First-principles data

## MoSi2-type Ni2Ta, (110) slab, outermost layer Ni2Ta, subsurface Ni2Ta
r²SCAN results
tensile surface stress averaged over directions: 3.1 N/m

## NbAu3Te4 in P-43m, Sb_{Te} center, in the growth that favours it most
r²SCAN+rVV10 with HSE06 band edges results
formation energy with Fermi level at valence band top (charge 0): 1.13 eV
formation energy with Fermi level at valence band top (charge -1): 1.25 eV

## tetragonal GaAgS2, N_{S} center
r²SCAN with HSE06 band edges results
transition level above valence band (0/-1): 0.75 eV
transition level below conduction band (0/-1): 1.50 eV

## Ni0.5Zn0.5CO3 in R-3c, random alloy
r²SCAN+U results
mean nearest neighbour distances (Ni–O): 2.08 Å
mean nearest neighbour distances (Zn–O): 2.10 Å

## Sc6S5 in C2/m, (131) slab, outermost layer Sc6S5, subsurface Sc6S5
r²SCAN results
tensile surface stress averaged over directions: 1.9 N/m

## AlAgSeS in Cc, Ni_{Al} center
r²SCAN with HSE06 band edges results
remark: further charges may be stable
transition level above valence band (0/-1): 1.16 eV
transition level below conduction band (0/-1): 1.52 eV

## Cu2CdSiSeS3 in Cm, N on S's site, site 2a at 0.89 0 0.74, in the growth that favours it most
r²SCAN with HSE06 band edges results
remark: further charges may be stable
formation energy with Fermi level in mid gap: 2.60 eV

## SnHfBa2O6 in Fm-3m, (100) slab, outermost layer Ba2O2, subsurface HfSnO4, from the bulk band edges
HSE06 results
electron affinity: -1.07 eV

## scheelite-type LaAsO4, H_{i} center
r²SCAN with HSE06 band edges results
transition level above valence band (+1/-1): 4.23 eV
transition level below conduction band (+1/-1): 2.04 eV

## ZrSiO4 in I41/amd, S migration by the interstitial mechanism, zircon-type, charge +2
HSE06 results
migration barrier (along [0 0 1]): 1.63 eV

## Zr5Ge0.75Ir2.25 in P63/mcm, random alloy
r²SCAN results
formation energy: -0.78 eV per atom

## NiBaS2 in P4/nmm, (001) slab, outermost layer S, subsurface Ba
r²SCAN results
outer atoms move out from slab middle (S): 0.01 Å

## Ag2MgSiS4 in I-4, (112) surface, ending in S over 2 S, from the bulk band edges
r²SCAN results
electron affinity: 4.24 eV

## In2Ba2O5 in C2/c, (10-1) slab, outermost layer In2O3, subsurface Ba2O2 and, on the other side, outermost layer Ba2O2, subsurface In2O3
r²SCAN results
mean surface energy: 0.83 J/m²
mean tensile surface stress averaged over directions: 1.3 N/m

## Rb2B12H12 in Fm-3, (331) slab, outermost layer H (out of BH), subsurface H (out of BH2), BH (out of B2H), H (out of BH), B (out of BH), B (out of B2H), B, RbH, BH (out of BH2), BH, B (out of BH) and BH2
r²SCAN results
surface energy: 0.11 J/m²

## RhSbS3 in Pnma, Co_{Rh} center, in the growth that favours it most
r²SCAN with HSE06 band edges results
formation energy with Fermi level in mid gap: 0.14 eV